First-principles data

We ran HSE06//r2SCAN+rVV10 on the removal of one surface atom as MgBr2(g) on initially bare (100)-oriented MgO after a surface uptake of 8.5 × 10¹⁴ HBr/cm² (1.41 nm² slab cell) (remark: not checked against measurements; a rebuilt layer, which a real surface needn't reach; an upper bound) and found that its removal energy (at the easiest site found, with any ligands taken from the surface) is 3.16 eV.
When an In atom (with a share of the trapped electrons; neighbours O at 2.14, 2.21, 2.22 and 2.56 Å; nearest metal Ga at 2.65 Å; 1.84 Å from the defect) at an O vacancy (charge 0; the missing O was bonded to 2 In and 1 Ga; nearest metals Ga at 1.8 Å, In at 1.8 Å, In at 2.7 Å, Ga at 2.9 Å and Zn at 3.3 Å) in amorphous InGaZnO4 of low density (5.53 g/cm³) is calculated with HSE06 ΔSCF on r2SCAN geometries (remark: not checked against measurements; a learned potential made the glass), the core-level In 3d binding-energy shift (relative to its element's mean in the defect-free film) is -0.61 eV.
When the reaction O-Hf(NEtMe)3* → O-HfH(NEtMe)2* + MeN=CHMe (β-hydride elimination; following O-H* + Hf(NEtMe)4 → O-Hf(NEtMe)3* + HNEtMe; the grafted Hf is bonded to two O of the surface) on hydroxylated monoclinic HfO2(-111), with 2.3 terminal OH and 2.3 bridging OH per nm² (1.31 nm² cell) is calculated with r2SCAN+rVV10, the length of the new Hf-H bond in the product is 1.91 Å.
We ran r2SCAN+rVV10//rev-vdW-DF2 on the formation of SiH3* and dmap* from SiH3OCH(CH2N(CH3)2)(CH3)* on the Ni-terminated (100) facet of δ-Ni2Si (indexed with b < a < c) (dmap: 1-dimethylamino-2-propoxide) (remark: the same calculation in rev-vdW-DF2 missed its lab check; it probably has a faster way to split) and found that its activation barrier from the adsorbed reactant is 1.53 eV and its energy of the transition state relative to the gas-phase reactant is -2.00 eV.
When AlCl3 on Si(111) whose top Si atoms each carry one F (associative (non-dissociative) adsorption at 0.87 nm⁻²) is calculated with ωB97M-V//r2SCAN+rVV10 (remark: not checked against measurements; an idealized termination), the adsorption energy (against half a free Al2Cl6 molecule) is 0.10 eV.
When the reaction AlMe3 → C3H8Al* + H* (by C-H scission; AlMe3 = trimethylaluminium) on Cu native-oxide surrogate, Cu2O(100) with 5.6 bridging OH per square nanometer (1.43 nm² periodic slab, gas held at 10 Pa) is calculated with transition-state theory on HSE06-D3(BJ)//r2SCAN+rVV10 (remark: r2SCAN+rVV10 missed its lab check on sticking probabilities; a lower path may exist; with estimated vibrations), the log10 of the rate constant of the reaction from the adsorbed state in s⁻¹ (250 °C) is -2.0.
We ran r2SCAN+rVV10 on brookite-type TiO2 with 2 Al on the Ti sublattice and 1 vacancy on the O sublattice per 16 formula units (one quasi-random realization, no residual stress) (remark: this method missed its lab check; these methods wrongly put other TiO2 phases below rutile; the brookite cell's phonons weren't tested) and found that its energy relative to the rutile phase is -7.0 meV per formula unit.
When TiCp2Cl2 adsorbed on α-cristobalite SiO2(101) with 4.9 single silanols per nm² (associative (non-dissociative) adsorption at 0.61 nm⁻²) is calculated with ωB97M-V//r2SCAN+rVV10 (remark: the same calculation in r2SCAN+rVV10 missed its lab check), the adsorption energy (negative if bound) is -1.02 eV.